Computed values

Within r2SCAN+rVV10, a shorted capacitor of wurtzite Al0.67Sc0.33N (0001) between W-ended WN(0001) electrodes (8 cation planes thick, ordered alloy with zigzag chains of the rarer cation, NiAs-type WN strained to fit the film, abrupt single-domain model, at the interface that the polarization points toward) (remark: not checked against measurements) is found to have an areal number density of film Sc to electrode W contacts of 25.3 per nm², a shortest Sc(film)–W(electrode) distance of 2.75 Å, an interatomic distance averaged over Sc(film)···W(electrode) contacts of 3.67 Å, an areal number density of film Al to electrode W contacts of 21.7 per nm², a shortest Al(film)–W(electrode) distance of 2.89 Å and an interatomic distance averaged over Al(film)···W(electrode) contacts of 3.00 Å.